Simulation summary

Fe2Se3 (space group R-3), spins ferromagnetic
functional: PBEsol
total magnetic moment per atom: 0.38 μB per atom

Pt2Se3 (space group R-3m)
functional: r2SCAN-L
calculated band gap: 0.00 eV